Simulation summary

Quantum ESPRESSO (PBE, equivalent core) predicts that the H3C–Si–O–Si–H surface dimer under +1.5% strain has an O 1s XPS peak shift of -0.81 eV and a Si 2p binding energy shift of the left atom of 1.22 eV.